neutral complex [Pt(OH)4(H2O)2] in water, geometry: octahedral, multiplicity: 1 | B3LYP-D4/C-PCM with no outer waters | r(O–H) for the most positive H 0.976 Å | zero-point vibrational energy (ZPVE) 275.7 kJ/mol | platinum coordination number (CN) 6
reaction Ti(N(CH3)2)2(NH)* → Ti(HN(CH3)2)(N(CH3)2)N* on N/Ti-terminated TiN(100) | harmonic transition-state theory on optB88-vdW//rev-vdW-DF2 (remark: the same calculation in rev-vdW-DF2 missed its lab check on barriers) | lg(k_fwd/s⁻¹) at 200 °C -5.9 | lg(k_fwd/s⁻¹) at 300 °C -2.6 | lg(k_fwd/s⁻¹) at 400 °C -0.2 | common logarithm of the rate constant of the back reaction in s⁻¹ at 300 °C 6.7
Heusler Cu2ZrAl [Fm-3m] | r²SCAN (remark: not checked against measurements) | total EPC strength λ 0.383 | transport electron-phonon coupling constant λtr 0.453 | ωln (log-averaged phonon frequency) 12.3 meV
OH-terminated amorphous Al2O3 (7.2 OH nm⁻²), isopropoxodimethylaluminium adsorbed on a full inhibitor layer of acetylacetone (enol) (bound by Hacac + OH* → C5H7O2* + H2O; 3.6 per nm²), less one molecule per cell,, 1.11 nm² supercell | ωB97M-V//r²SCAN+rVV10 (remark: not checked against measurements; a better pose may have been missed; one patch of a glass that a learned potential made; the slab has a lower form) | molecular E_ads, negative for exothermic adsorption -1.58 eV
substitutional Ti on Al sites at the Σ3 (111)[1-10] STGB in CsCl-structured NiAl, number of solute atoms per unit GB area = 1.76 nm⁻² | PBEsol + Landauer transport (remark: the same calculation in r2SCAN missed its lab check on pure metals' clean boundaries; may not be converged) | excess specific resistance relative to the clean boundary 0.128 fΩ m² | specific resistance 0.808 fΩ m² | mean electron reflectance 46.7 % | Landauer conductance per unit area 0.5782 ×10¹⁵ S/m²
wurtzite AlN [P63mc], Na on Al's site, charge -2, no free-carrier scattering, 1e20 defects/cm³, averaged over directions | PBEsol (partly with r²SCAN force constants) + T-matrix and Boltzmann transport (remark: the same calculation in r2SCAN missed its lab check on dopants that give free carriers; the defect's scattering is probably a little low) | kL (T = 300 K, boundary scattering length 20 nm) 27.0 W/m·K | kL (T = 300 K, boundary scattering length 100 nm) 55.5 W/m·K | kL (T = 300 K, boundary scattering length 1000 nm) 97.9 W/m·K
aqueous cleavage of the Zn-O bond of Zn(OH)(H2O)2-OGa(OH)2(H2O) (a cluster model of an oxide of In, Ga, Zn or Sn, such as IGZO or ITO) by water, neat H₂O, hydrolytic route, 3 added explicit H₂O | ωB97M-V/SMD//B3LYP-D4 (remark: this method missed its lab check; the change with temperature is unreliable; the metal has fewer neighbors than in many solids, so may react far more easily than its film; the metal may hold too few waters; ωB97M-V's barriers on metals are below measured ones; forms with a further bridge, which can be much lower, were left out) | activation free energy at 80 °C (largest rise from the reactants or any earlier minimum) 35.1 kJ/mol | log10 of the Eyring rate constant per bond (s⁻¹) in pure water at 80 °C 7.7 | activation free energy at 160 °C (largest rise from the reactants or any earlier minimum) 50.0 kJ/mol | log10 of the Eyring rate constant per bond (s⁻¹) in pure water at 160 °C 6.9
Os + Pt system (two neutral atoms in free space), vs. Ecm, classical scattering on the repulsive part of V(r), lowest state found | scalar-relativistic CCSD(T) (remark: not checked against measurements; less sure, as one determinant describes the pair poorly) | transport cross section at 100 eV 5.32 Å² | transport cross section at 300 eV 3.67 Å²
4H-silicon carbide, C-site Ru, Wyckoff site 2a, coordination number 4 with Si ligands, mean distance 1.89 Å, each chemical potential equal to the energy per atom of the pure element | r²SCAN with HSE06 band edges (remark: not converged with the cell's size; not checked against measurements) | defect formation energy at mid-gap 5.18 eV | stable charge state q at midgap EF 0.00 e
a-InGaZnO (In:Ga:Zn = 10:1:1), In atom (bonded to 5 O; 3.89 Å from the defect) at an O vacancy holding one H (charge -1; as H on metal; the missing O was bonded to 3 In and 1 Zn; nearest metals In at 1.7 Å, In at 2.0 Å, In at 2.3 Å, In at 3.5 Å and In at 3.9 Å) | r²SCAN (remark: such values missed their lab check, which had only other elements; a learned potential made the glass; it may ionize in a larger cell; metals trap two of the electrons, and in HSE06 such forms are almost never as stable as charge +1; the sign means little, as η is near 1) | ¹¹⁵In quadrupole coupling C_Q (eQV_zz/h) 121 MHz | EFG asymmetry parameter η 0.94
Al3V (vanadium trialuminide) [I4/mmm], vacancy on the vanadium sublattice, D0₂₂ phase | r²SCAN + dilute-defect thermodynamics with r²SCAN vibrations (remark: this method missed its lab check on diffusion in compounds; uses lower magnetic states in which it wasn't relaxed) | log₁₀ of the thermal-equilibrium defect concentration per lattice site at 400 °C at exact stoichiometry -9.7 | log10 of the equilibrium defect concentration per lattice site at 400 °C with 0.2 at.% excess Al -2.6 | log10 of the equilibrium defect concentration per lattice site at 400 °C with 0.2 at.% excess V -15.0
product complex of the gas-phase reaction Si(OCH3)3(CH2CH2CH3) + Si(OH)(OSiH3)3 → Si(OCH3)2(CH2CH2CH3)(OSi(OSiH3)3) + CH3OH, singlet; second reactant: a molecular model of a lone silanol; surface modeled: silica | PBE0-D3(BJ)//ωB97X-D3(BJ) (remark: not checked against measurements) | enthalpy relative to the separated reactants at 298 K -69.4 kJ/mol
gaseous ZnMe(dmp), dmp: 3-dimethylaminopropyl | PBE0-D3(BJ) | electric dipole moment 2.69 D | HOMO energy level -6.25 eV | computed E_LUMO − E_HOMO 5.94 eV | zero-point correction 531.9 kJ/mol | entropy at 298 K and standard pressure 438 J/(mol K) | harmonic frequency of the mode with the highest IR intensity 2985 cm^-1
silicon-doped monoclinic HfO2, S.G. P21/c, 6.25% cation-site doping, 1.56% of O sites vacant and uncompensated, zero external stress, random alloy modelled by one Hf30Si2O63 SQS | PBEsol (remark: not checked against measurements) | average clamped static dielectric constant 18.6 | mean high-frequency relative permittivity 4.97 | smallest eigenvalue of the static εr tensor at zero strain change 15.9 | middle eigenvalue of the static dielectric tensor at fixed strain 18.9 | maximum principal static dielectric constant, strain-clamped 20.9
interstitial H in a-InGaZnO4 cooled at a rate of 3 K ps⁻¹ | HSE06 (relaxed in HSE06) (remark: a learned potential made the glass; not checked against measurements; the RPA puts such levels lower in energy; some of its traps are shallow in r2SCAN, and may ionise in a larger cell) | standard deviation of the (+1/-1) charge transition level over sites 0.18 eV | site-to-site standard deviation of the +1/-1 thermodynamic transition level, allowing any energy-lowering hop in each charge state 0.18 eV
GaN (gallium nitride), F at an interstitial site complexed with Ga-site Al, charge +1, Cs symmetry, local vibrational mode: the 3rd highest of 7, mainly a stretch of N-F | r²SCAN (remark: may lie within the host's longitudinal optical band) | polar angle θ of the displacement relative to c (defect F) 5 °
polar orthorhombic (Pca21) HfO2 with Sr on 3.12% of the cation sites and compensating vacancies on 1.56% of the O sites, epitaxially strained to the (111) plane of the polar phase at +3% biaxial strain, in its own lowest-energy orientation, single Hf31SrO63 SQS | r²SCAN+rVV10 (remark: not checked against measurements) | shortest lattice parameter of the pseudocubic cell 5.087 Å | intermediate pseudocubic lattice parameter 5.115 Å | longest pseudocubic lattice parameter 5.313 Å
Y-Nb co-doped m-HfO2 (P21/c), 6.25 cat% Y and 6.25 cat% Nb, epitaxially strained to the (001) plane of the polar phase at -2% biaxial strain, in its own lowest-energy orientation, single Hf28Y2Nb2O64 SQS | r²SCAN+rVV10 | ρ 9.901 g cm⁻³ | effective phonon frequency of the polar modes 359 cm^-1
Re2Al [I4/mmm], Al excess of 0.2 at.% | PBEsol + dilute-defect thermodynamics (remark: the same calculation in r2SCAN missed its lab check on diffusion in compounds; the path's top is no true saddle, so the barrier is a little low) | Q_eff (Re vacancy, ∥ c, 300 °C), formation plus migration 5.98 eV
reaction of adsorbed cyclo[CCH(O)CH2CH2CCHCH2CH2] with adsorbed O to adsorbed cyclo[CCH(O)CH2CH2CCHCH2CH] and OH on Rh(111) | RPBE//rev-vdW-DF2 (remark: not checked against measurements) | reaction energy E_rxn, non-interacting separate adsorbates -0.03 eV
Si (silicon), Mn at a substitutional site, net magnetization 3 μB (q = 0), 4 μB (q = -1) | HSE06 (remark: may be a broken-symmetry spin state; from an extrapolated curve; such barriers missed their lab check, and real ones can be far lower) | height of the crossing point above the initial-state minimum in the configuration coordinate diagram, electron capture at q = 0 0.46 eV | classical barrier to hole trapping by the defect in charge state -1, from configuration-coordinate curves 0.65 eV
bare (110) face of molybdenum, tetrakis(dimethylamido)hafnium adsorbed, 1.12 nm² supercell | transition-state theory on rev-vdW-DF2//r²SCAN+rVV10 (remark: this method missed its lab check on desorption) | Arrhenius desorption activation energy of the intact molecule at 250 °C 3.23 eV | decadic logarithm of the molecular desorption rate constant in s⁻¹ at 150 °C -15.3 | decadic logarithm of the molecular desorption rate constant in s⁻¹ at 250 °C -7.9 | decadic logarithm of the molecular desorption rate constant in s⁻¹ at 350 °C -3.0 | decadic logarithm of the molecular desorption rate constant in s⁻¹ at 450 °C 0.6
gas-phase reaction SiMe3(NEtMe) → SiHMe3 + MeN=CHMe | CCSD(T)//PBE0-D3(BJ) (remark: not checked against measurements) | heat of reaction at 298 K (ΔH, negative if exothermic) 126.6 kJ/mol
α-cristobalite SiO2(101) with 4.9 single silanols per nm², Si atom (in C4H11OSi; bonded to O and 2 C, and to O of the surface) of the adsorbed product of the step O-H* + SiMe3(OEt) → O-SiMe2(OEt)* + CH4, coverage 0.61 per nm² | r²SCAN ΔSCF on r²SCAN+rVV10 geometries (remark: not checked against measurements; the product may have lower forms) | core-level Si 2p3/2 binding-energy shift (relative to Si bonded to O and 3 C in gaseous SiMe3(OEt)) 1.36 eV | initial-state part of the Si 2p3/2 shift (relative to Si bonded to O and 3 C in gaseous SiMe3(OEt)) 1.80 eV | final-state (screening) part of the Si 2p3/2 shift (relative to Si bonded to O and 3 C in gaseous SiMe3(OEt)) -0.44 eV